| formula | space group | system | theory | remark | result |
|---|---|---|---|---|---|
| hexagonal Ag₂InSn | No. 187 | - | GGA-PBEsol | - | density of states within about 0.2 eV of the Fermi level 0.398 states/eV per atom |
| tetragonal IrCo₂Al | No. 123 | - | r²SCAN | - | density of states within about 0.2 eV of the Fermi level 0.593 states/eV per atom; mean Fermi velocity 4.200 10⁵ m/s; spin polarisation near the Fermi level -30.16 %; largest spin moment on one atom 1.468 μB |
| cubic NiAg₃ | No. 221 | - | LAK | doubtful | density of states within about 0.2 eV of the Fermi level 0.503 states/eV per atom |
| GeSSe | P21/m | - | PBE+D3(BJ) | doubtful | density of states within about 0.2 eV of the Fermi level 0.118 states/eV per atom |
| orthorhombic CoAgSi₂ | No. 31 | - | GGA-PBE | - | density of states within about 0.2 eV of the Fermi level 0.432 states/eV per atom |
| PtRu3GeSi3 | Pm | on the lattice of PtNi3GeSi3 | GGA-PBE | - | density of states within about 0.2 eV of the Fermi level 0.695 states/eV per atom |
| ZrTi3NbN5 | I4mm | - | WC | - | density of states within about 0.2 eV of the Fermi level 0.381 states/eV per atom |
| orthorhombic Ti₄MoCN₄ | No. 44 | uniaxially strained by +2.25% along [010] | GGA-PBE | - | density of states within about 0.2 eV of the Fermi level 0.488 states/eV per atom; energy relative to the unstrained cell 8.152 meV/atom; uniaxial stress, positive in tension 10.80 GPa |
| CoMnAs2 | Pmn21 | at 12 GPa | LAK | - | density of states within about 0.2 eV of the Fermi level 0.660 states/eV per atom; spin polarisation near the Fermi level -35.85 %; largest spin moment on one atom 2.891 μB |
| hexagonal RuCrCN | No. 186 | under 5 GPa pressure | LDA | - | density of states within about 0.2 eV of the Fermi level 0.689 states/eV per atom |
| hcp platinum | - | - | GGA-PBEsol | - | density of states within about 0.2 eV of the Fermi level 1.956 states/eV per atom; mean Fermi velocity 3.640 10⁵ m/s |
| orthorhombic Pd₂InAs | No. 31 | - | GGA-PBE | - | density of states within about 0.2 eV of the Fermi level 0.276 states/eV per atom |
| orthorhombic NbW₂ | No. 69 | - | r²SCAN | - | density of states within about 0.2 eV of the Fermi level 0.426 states/eV per atom; mean Fermi velocity 8.105 10⁵ m/s |
| orthorhombic WSnS₄ | No. 65 | - | r²SCAN | - | density of states within about 0.2 eV of the Fermi level 0.381 states/eV per atom |
| SnP3 | R-3m | at 4 GPa | WC | - | density of states within about 0.2 eV of the Fermi level 0.234 states/eV per atom |
| ZrTiV2N4 | P2/m | - | GGA-PBEsol | doubtful | density of states within about 0.2 eV of the Fermi level 0.531 states/eV per atom |
| cubic Nb₃Sb | No. 223 | +2% [110] uniaxial strain, lateral dimensions fixed | GGA-PBE | doubtful | density of states within about 0.2 eV of the Fermi level 0.503 states/eV per atom |
| SiC | Pmma | - | LAK | - | density of states within about 0.2 eV of the Fermi level 0.179 states/eV per atom |
| trigonal Ge₂Ga₂S₅ | No. 164 | - | r²SCAN+rVV10 | - | density of states within about 0.2 eV of the Fermi level 0.083 states/eV per atom |
| hexagonal Cd₃Al | No. 187 | lattice fixed to that of In₃Al | revPBE | doubtful | density of states within about 0.2 eV of the Fermi level 0.384 states/eV per atom; mean Fermi velocity 11.24 10⁵ m/s |
| tetragonal Ge₂TiO₆ | No. 139 | lattice fixed to that of Hf₂TiO₆ | GGA-PBE | doubtful | density of states within about 0.2 eV of the Fermi level 0.103 states/eV per atom |
| orthorhombic NbWO₅ | No. 38 | - | GGA-PBE | - | density of states within about 0.2 eV of the Fermi level 0.447 states/eV per atom |
| rhombohedral Mn₂PBr | No. 160 | - | rev-vdW-DF2 | doubtful | density of states within about 0.2 eV of the Fermi level 0.541 states/eV per atom; spin polarisation near the Fermi level -23.19 % |
| tetragonal WAs | No. 109 | lattice fixed to that of TaAs | PW91 | - | density of states within about 0.2 eV of the Fermi level 0.684 states/eV per atom; mean Fermi velocity 3.806 10⁵ m/s |